Simulation summary

When cubic CuNi2Zn in Fm-3m is calculated with DFT-PBEsol (remark: doubtful), the DOS within ~0.2 eV of EF is 0.277 states/eV per atom.

We ran DFT-PBE on the (100) surface of WCrSi4 in C2/m (3.8 Å film) (remark: doubtful) and found that its DOS within ~0.2 eV of EF is 1.294 states/eV per atom.

We ran DFT-PBE on a nanosheet of trigonal vanadium disulfide in P-3m1 (number of layers: 3) and found that its DOS within ~0.2 eV of EF is 0.694 states/eV per atom.

We ran rev-vdW-DF2 on a (001)-oriented film of dicopper antimonide (with a thickness of about 12 Å) and found that its DOS within ~0.2 eV of EF is 0.392 states/eV per atom.

We ran optB88-vdW on C54 titanium digermanide(100) surface (d_slab = 5.0 Å) and found that its DOS within ~0.2 eV of EF is 0.725 states/eV per atom.

When monoclinic HfN4Ti3 in C2/m is calculated with DFT-r2SCAN, the DOS within ~0.2 eV of EF is 0.410 states/eV per atom.

We ran RPBE on a (010)-oriented film of Al3Cu2 (thickness ≈ 9 Å, indexed as {331} in the underlying cubic cell, In substituted for the outermost Al) and found that its DOS within ~0.2 eV of EF is 0.364 states/eV per atom.

We ran DFT-PBEsol on orthorhombic NbW(100) surface in Cmmm (d_slab = 8.0 Å) and found that its DOS within ~0.2 eV of EF is 0.993 states/eV per atom.